DFT results

1. Mg2PdSn2, film, in (101) orientation,, about 9 Å thick (on the ordered crystal's own axes), with Zn for the outermost Mg: DFT-PBEsol mean density of states in a window of roughly ±0.2 eV centred on E_F 0.239 states/eV per atom
2. La3ZnN in R-3c, (11-20) surface, 7.0 Å film: DFT-PBEsol mean density of states in a window of roughly ±0.2 eV centred on E_F 0.995 states/eV per atom
3. TiPt2Al4 in R-3m, (10-11) surface, 10.9 Å film: hybrid DFT (HSE06) mean density of states in a window of roughly ±0.2 eV centred on E_F 0.229 states/eV per atom, electron spin polarization in an energy window around E_F -5.50 %, max. atomic spin moment m_s 0.905 μB
4. IrPt8 in I4/mmm: WC mean density of states in a window of roughly ±0.2 eV centred on E_F 1.805 states/eV per atom
5. Al3Ti2Zn, film, in (100) orientation,, about 8 Å thick (on the ordered crystal's own axes): TM mean density of states in a window of roughly ±0.2 eV centred on E_F 0.616 states/eV per atom
6. Mo4NbW2 in I4mm, tetragonal, (100) surface, 6.3 Å film: hybrid DFT (HSE06) (remark: doubtful: the cells may differ in a second way, such as a distortion that only some of them made, so their differences needn't come from the stated change) mean density of states in a window of roughly ±0.2 eV centred on E_F 0.699 states/eV per atom
7. Rh3Cu in P-6m2, (11-20) surface, 6.7 Å film: r²SCAN+SOC mean density of states in a window of roughly ±0.2 eV centred on E_F 1.679 states/eV per atom
8. CoMoNi2Si5 in Imm2, orthorhombic, (010) surface, 7.6 Å film: DFT (r2SCAN) mean density of states in a window of roughly ±0.2 eV centred on E_F 0.425 states/eV per atom
9. AsPdS in P213, cubic, (001) surface, 8.9 Å film: DFT (r2SCAN) mean density of states in a window of roughly ±0.2 eV centred on E_F 0.439 states/eV per atom
10. GeLaMg2Sn in I4mm, tetragonal, (100) surface, 6.6 Å film: hybrid DFT (HSE06) (remark: doubtful) mean density of states in a window of roughly ±0.2 eV centred on E_F 0.651 states/eV per atom
11. Fe4Hf5Zn in P4/mmm, tetragonal: DFT-PBEsol (remark: doubtful) mean density of states in a window of roughly ±0.2 eV centred on E_F 0.473 states/eV per atom
12. NbSnS2Se2 in C2/m, sheet, 2 layers: DFT (LDA) mean density of states in a window of roughly ±0.2 eV centred on E_F 0.445 states/eV per atom
13. AuZn2Zr in F-43m, cubic, (110) surface, 9.1 Å film: hybrid DFT (HSE06) mean density of states in a window of roughly ±0.2 eV centred on E_F 0.370 states/eV per atom
14. N4Nb2TaV in P-6m2, hexagonal, (11-20) surface, 7.2 Å film: DFT (r2SCAN) (remark: doubtful) mean density of states in a window of roughly ±0.2 eV centred on E_F 0.244 states/eV per atom, electron spin polarization in an energy window around E_F 13.04 %, max. atomic spin moment m_s 1.336 μB
15. CrGe2 in Pnma, orthorhombic, (001) surface, 4.1 Å film: hybrid DFT (HSE06) mean density of states in a window of roughly ±0.2 eV centred on E_F 0.482 states/eV per atom, electron spin polarization in an energy window around E_F -6.65 %, max. atomic spin moment m_s 3.523 μB
16. CaFeC in P4/nmm, (101) surface, 12.6 Å film: optB86b-vdW mean density of states in a window of roughly ±0.2 eV centred on E_F 0.619 states/eV per atom
17. Al4Cu2Fe in R-3m, rhombohedral: MS-B86bl mean density of states in a window of roughly ±0.2 eV centred on E_F 0.330 states/eV per atom
18. SnZn2Sb2 in I4cm, (100) surface, 16.6 Å film: HISS mean density of states in a window of roughly ±0.2 eV centred on E_F 0.173 states/eV per atom
19. Br2OV in Immm, orthorhombic, freestanding sheet, 3 layers: rVV10 mean density of states in a window of roughly ±0.2 eV centred on E_F 0.376 states/eV per atom, electron spin polarization in an energy window around E_F 99.99 %, max. atomic spin moment m_s 0.854 μB
20. Rh2Ta, film, in (001) orientation,, about 12 Å thick, with Co for the outermost Rh: hybrid DFT (HSE06) mean density of states in a window of roughly ±0.2 eV centred on E_F 0.396 states/eV per atom
21. In2Se in C2/m, monoclinic, (110) surface, 7.8 Å film: hybrid DFT (HSE06) mean density of states in a window of roughly ±0.2 eV centred on E_F 0.203 states/eV per atom
22. Bi2GeZr6 in P-62m, hexagonal, (10-10) surface, 6.6 Å film: DFT (r2SCAN) (remark: doubtful: the average over energy may be far from the value at the Fermi level itself, and can even change the other way) mean density of states in a window of roughly ±0.2 eV centred on E_F 0.950 states/eV per atom
23. As2Ni5Sn in Immm, orthorhombic: MS-PBEl mean density of states in a window of roughly ±0.2 eV centred on E_F 0.655 states/eV per atom
24. LaCuIn3 in I4mm, (100) surface, 9.0 Å film: DFT-PBEsol (remark: doubtful) mean density of states in a window of roughly ±0.2 eV centred on E_F 0.654 states/eV per atom
25. OTa in Pm-3m, cubic, (110) surface, 12.8 Å film: DFT-PBEsol mean density of states in a window of roughly ±0.2 eV centred on E_F 0.491 states/eV per atom
26. HfN4TiZr2 in P4mm, tetragonal, (110) surface, 9.0 Å film: hybrid DFT (HSE06) mean density of states in a window of roughly ±0.2 eV centred on E_F 0.304 states/eV per atom
27. GeIn5 in Cmmm, orthorhombic, (100) surface, 10.6 Å film: BEEF-vdW mean density of states in a window of roughly ±0.2 eV centred on E_F 0.475 states/eV per atom
28. Sr3Mg2Au3Sn in Amm2: DFT (r2SCAN) (remark: doubtful) mean density of states in a window of roughly ±0.2 eV centred on E_F 0.556 states/eV per atom
29. Ni2Sb2Sr in P4/nmm, tetragonal: hybrid DFT (HSE06) mean density of states in a window of roughly ±0.2 eV centred on E_F 0.461 states/eV per atom
30. CaAu2AgZn2 in P-3m1: DFT-PBEsol mean density of states in a window of roughly ±0.2 eV centred on E_F 0.332 states/eV per atom, G_H 29.15 GPa, isotropic Young's modulus in the Voigt–Reuss–Hill (VRH) scheme 77.50 GPa, elastic stiffness c11 156.1 GPa, elastic stiffness c12 90.39 GPa, elastic stiffness c13 53.20 GPa
31. CaGa2Ge2Sr2 in Immm, orthorhombic, (010) surface, 11.6 Å film: r²SCAN-L mean density of states in a window of roughly ±0.2 eV centred on E_F 0.365 states/eV per atom
32. CsCl-type LaAg in Pm-3m: WC mean density of states in a window of roughly ±0.2 eV centred on E_F 1.103 states/eV per atom, avg. Fermi velocity v_F 4.413 10⁵ m/s